Formula, Symmetry, Method, Remark, Maximum zone-center phonon frequency (no LO-TO splitting) [cm^-1]
GaNi2Al, Fm-3m, PET-OMat-S (machine-learned potential), without LO-TO splitting, 296